Computed values

| compound | space group | system | functional | volume per atom [Å³ per atom] |
|---|---|---|---|---|
| tetragonal CaTiO₂S | P4/mmm | - | MACE-MPA-0 (machine-learned potential) | 14.8 |
| rhombohedral TaVC₂ | R3̄m | - | PET-OMat-S (machine-learned potential) | 10.2 |
| cubic Cs₂PbF₆ | Fm3̄m | at p = 0.5 GPa | PET-OMAD-S (machine-learned potential) | 21.2 |
| orthorhombic MgZn₃O₄ | Amm2 | under uniaxial strain of -3% in the [010] direction | CHGNet 0.3.0 (machine-learned potential) | 12.7 |